r²SCAN+SOC gives MgVI4 (R-3m) a calculated E_gap of 2.04 eV. DFT (r2SCAN) predicts that Ca2BN2H (R-3m) has a calculated E_gap of 3.48 eV.